Formula & Space group & Theory & Volume [Å³/atom] \\
\hline
BaRhF₆ & R3̄m, rhombohedral & DFT (PBEsol) & 14.2 \\